At the DFT (r2SCAN) level, one impact of a neutral 25 eV Ar atom on α-cristobalite SiO2(101) with 2.4 OSiMe3 and 2.4 OH per nm² (incident along the normal, on a line that passes 1.79 Å from H 0.4 Å above the top and 1.19 Å from H 0.1 Å below the top, slab at 0 K, at the moment of the greatest force on the projectile) (remark: not checked against measurements; one trajectory, not a mean) shows a potential energy change ΔE_pot from the resting slab and far-off projectile of 13.89 eV.
According to PBEsol on r2SCAN geometries, one impact of a neutral 25 eV H atom on unpassivated a-InGaZnO4 (incident along the normal, aimed at a point 0.1 Å from the highest In atom, on a line that passes 1.69 Å from O at the top and 0.10 Å from In 1.2 Å below the top, slab at 0 K, at the moment of the greatest force on the projectile) (remark: not checked against measurements; the pseudopotentials make the closest collision's repulsion too high; one trajectory, not a mean; a learned potential made the glass) has a potential energy change ΔE_pot from the resting slab and far-off projectile of 24.16 eV.
According to DFT (r2SCAN), one impact of a neutral 5 eV H atom on reconstructed bare β-Si3N4(0001) (incident along the normal, aimed at a point 0.1 Å from the highest Si atom, on a line that passes 0.10 Å from Si 0.6 Å below the top and 1.66 Å from N at the top, slab at 0 K, at the moment of the greatest force on the projectile) (remark: not checked against measurements; one trajectory, not a mean) has a potential energy change ΔE_pot from the resting slab and far-off projectile of 4.85 eV.
At the PBEsol on r2SCAN geometries level, one impact of a neutral 15 eV Ar atom on O/Mo(110) (2×1), θ = 0.5 ML, threefold-hollow adsorption (incident along the normal, on a line that passes 0.97 Å from Mo 0.1 Å below the top and 1.70 Å from Mo at the top, slab at 0 K, at the moment of the greatest force on the projectile) (remark: not checked against measurements; one trajectory, not a mean) shows a potential energy change ΔE_pot from the resting slab and far-off projectile of 9.12 eV.
According to RPBE on r2SCAN geometries, one impact of a neutral 25 eV F atom on bare (111) face of Cu (incident along the normal, on a line that passes 0.71 Å from Cu at the top and 1.90 Å from Cu at the top, slab at 0 K, at the moment of the greatest force on the projectile) (remark: not checked against measurements; one trajectory, not a mean) has a potential energy change ΔE_pot from the resting slab and far-off projectile of 12.06 eV.
According to RPBE on r2SCAN geometries, one impact of a neutral 25 eV Xe atom on clean Si(100) (p(2×2), buckled dimers) (incident along the normal, aimed at a point 0.1 Å from the highest Si atom, on a line that passes 0.10 Å from Si at the top and 1.82 Å from Si 1.4 Å below the top, slab at 0 K, at the moment of the greatest force on the projectile) (remark: not checked against measurements; one trajectory, not a mean) has a potential energy change ΔE_pot from the resting slab and far-off projectile of 4.64 eV.
According to r2SCAN+rVV10 on r2SCAN geometries, one impact of a neutral 25 eV C atom on pristine (-111) facet of m-HfO2 (incident along the normal, aimed at a point 0.1 Å from the highest Hf atom, on a line that passes 1.69 Å from O at the top and 0.10 Å from Hf 0.9 Å below the top, slab at 0 K, at the moment of the greatest force on the projectile) (remark: not checked against measurements; one trajectory, not a mean) has a potential energy change ΔE_pot from the resting slab and far-off projectile of 22.03 eV.
At the RPBE on r2SCAN geometries level, one impact of a neutral 25 eV Ar atom on reconstructed variant of F-bearing amorphous Al2O3 (incident along the normal, on a line that passes 0.41 Å from Al 1.6 Å below the top and 1.94 Å from O 0.8 Å below the top, slab at 0 K, at the moment of the greatest force on the projectile) (remark: not checked against measurements; one trajectory, not a mean; a learned potential made the glass) shows a potential energy change ΔE_pot from the resting slab and far-off projectile of 14.47 eV.
According to DFT (r2SCAN), one impact of a neutral 50 eV Ar atom on ML WSe2 (incident along the normal, on a line that passes 1.12 Å from Se at the top and 1.16 Å from W 1.7 Å below the top, slab at 0 K, at the moment of the greatest force on the projectile) (remark: not checked against measurements; one trajectory, not a mean) has a potential energy change ΔE_pot from the resting slab and far-off projectile of 19.94 eV.
At the RPBE on r2SCAN geometries level, one impact of a neutral 15 eV Ar atom on slab of Si0.5Ge0.5(100)-(2×1) with one Cl at each end of every surface dimer (incident along the normal, aimed at a point 0.1 Å from the highest Si atom, on a line that passes 0.64 Å from Cl 1.9 Å above the top and 0.10 Å from Si at the top, slab at 0 K, at the moment of the greatest force on the projectile) (remark: not checked against measurements; one trajectory, not a mean) shows a potential energy change ΔE_pot from the resting slab and far-off projectile of 7.40 eV.
At the r2SCAN+rVV10 on r2SCAN geometries level, one impact of a neutral 50 eV Ar atom on ML MoS2 (incident at 55° from the normal, on a line that passes 1.18 Å from S at the top and 1.53 Å from S at the top, slab at 0 K, at the moment of the greatest force on the projectile) (remark: not checked against measurements; one trajectory, not a mean) shows a potential energy change ΔE_pot from the resting slab and far-off projectile of 10.99 eV.
According to r2SCAN+rVV10 on r2SCAN geometries, one impact of a neutral 25 eV He atom on bare (100) face of W (incident along the normal, on a line that passes 0.90 Å from W at the top and 1.31 Å from W 1.5 Å below the top, slab at 0 K, at the moment of the greatest force on the projectile) (remark: not checked against measurements; one trajectory, not a mean) has a potential energy change ΔE_pot from the resting slab and far-off projectile of 19.83 eV.